1. trigonal Rh₂YMgGe₂ (P-3m1, trigonal): DFT (LDA) D(E) averaged from about 0.2 eV below to about 0.2 eV above EF 0.426 states/eV per atom
2. C14H24N2NiO15P4 (C2/c), -2% biaxial strain in the (001) plane: DFT-r2SCAN magnetic moment 0.03 μB per atom
3. monoclinic ordered K₀.₅Rb₂.₅AgBr₂ (C2/m, monoclinic), -2.25% uniaxial strain along [100], other dimensions held: DFT-PBEsol (remark: doubtful) harmonic mean of the directional hole effective masses 1.420 m_0
4. tetragonal InMnRh₂ (P4/mmm, tetragonal), spins up-up-down: DFT-PBEsol average nearest-neighbor distance ⟨dNN⟩ 2.649 Å
5. half-Heusler PtTiGe (F-43m, cubic), -0.75% uniaxial strain along [110]: DFT-PBEsol (remark: doubtful) conduction-band effective mass 0.53 m_0
6. tetragonal VTaTi₂N₂ (P4mm, tetragonal), -1% biaxial strain in the (100) plane: DFT-PBEsol optical reflectivity at a wavelength of 589 nm 54.61 %, index of refraction at 589 nm 2.833, absorption index k at 589 nm 3.205, index of refraction at 193 nm 1.585, absorption index k at 193 nm 2.289
7. In3GaAs2Sb2 (Fmm2), +1.5% biaxial strain in the (001) plane, other dimensions held: DFT-PBEsol average nearest-neighbor distance ⟨dNN⟩ 2.624 Å, shortest In–neighbor distance in the first coordination shell 2.681 Å, longest center-to-vertex distance in the In coordination polyhedron 2.811 Å
8. chalcopyrite cadmium silicon arsenide, -2.25% biaxial strain in the (100) plane: DFT-PBEsol V/N 23.2 A^3/atom